Q: What does r²SCAN give for LaIrAs (space group I41md, tetragonal)?
A: The B_0 is 125 GPa.

When Ni3Se4 (Fd-3m) is measured, the density is 6.65 g/cm³ (trüstedtite).
Q: What does r²SCAN+rVV10 give for trinickel tetraselenide (space group Fd-3m, cubic)?
A: The density is 6.74 g/cc, the energy above the convex hull of competing phases is -30 meV per atom, the cohesion energy is 4.03 eV per atom and the electronic DOS g(E_F) is 0.50 per eV per atom.